Within r2SCAN+rVV10, a slab model of the orthorhombic Pca21 ZrO₂ (111) surface (free-standing, 5 cation layers) (P ∥ c, 4 H₂O(ads) per face and 1 H⁺ transferred (+ face → − face) per 46 Å² cell) (remark: not checked against measurements) is found to have a surface stress along the 7.17 Å cell edge (tensile positive) of 1.11 N/m, a surface stress τ transverse to the 7.17 Å unit-cell edge (τ > 0 tensile) of 0.73 N/m and a magnitude of the surface shear stress along the 7.17 Å cell edge of 0.02 N/m.